Computed values

r2SCAN+SOC run on Sc4Au3In [R-3m], +2% biaxial strain in the (10-10) plane finished: calculated energy band gap = 0.0 eV